Relaxed structures from a DFT study of gaseous Pd(OH)(hfac); name: (hexafluoroacetylacetonato)(hydroxo)palladium

They can include metastable forms and fragments. An ion may have rearranged or come apart. Learned potentials proposed many of the starting structures.

The neutral form of Pd(OH)(hfac) (5 C, 6 F, 2 H, 3 O and 1 Pd atoms, singlet), relaxed in ωB97X-D3(BJ):
17
pbc="F F F"
Pd -1.456 1.387 -1.456
O -2.097 3.149 -1.445
H -1.799 3.666 -0.687
F -1.017 -3.301 -1.265
C 0.128 -2.604 -1.277
F 0.989 -3.205 -0.442
F 0.642 -2.655 -2.512
C -0.151 -1.134 -0.88
O -0.899 -0.543 -1.696
C 0.424 -0.633 0.3
C 0.236 0.674 0.757
C 0.937 1.11 2.066
F 1.827 2.078 1.802
F 1.587 0.1 2.66
F 0.036 1.59 2.932
O -0.436 1.617 0.252
H 1.049 -1.297 0.89

The cation of Pd(OH)(hfac) (5 C, 6 F, 2 H, 3 O and 1 Pd atoms, charge +1, doublet), relaxed in ωB97X-D3(BJ):
17
pbc="F F F"
Pd -1.49 0.532 -1.824
O -2.41 2.033 -2.378
H -2.316 2.853 -1.846
F -0.33 -3.635 -0.319
C 0.7 -2.798 -0.426
F 1.523 -2.975 0.604
F 1.354 -3.037 -1.561
C 0.159 -1.344 -0.458
O -0.626 -1.135 -1.443
C 0.533 -0.425 0.523
C 0.065 0.887 0.531
C 0.502 1.868 1.657
F 1.056 2.944 1.1
F 1.376 1.293 2.475
F -0.58 2.229 2.347
O -0.731 1.456 -0.291
H 1.214 -0.744 1.311

The anion of Pd(OH)(hfac) (5 C, 6 F, 2 H, 3 O and 1 Pd atoms, charge -1, doublet), relaxed in ωB97X-D3(BJ):
17
pbc="F F F"
Pd 1.197 -1.143 2.159
O 1.028 -1.408 4.142
H 0.231 -0.967 4.451
F -2.34 1.97 -0.975
C -2.24 1.331 0.214
F -2.381 2.265 1.17
F -3.305 0.503 0.299
C -0.916 0.53 0.397
O -0.71 0.171 1.56
C -0.162 0.295 -0.781
C 1.022 -0.459 -0.824
C 1.692 -0.639 -2.212
F 1.716 -1.941 -2.563
F 2.969 -0.208 -2.19
F 1.074 0.023 -3.215
O 1.652 -1.041 0.081
H -0.528 0.717 -1.712
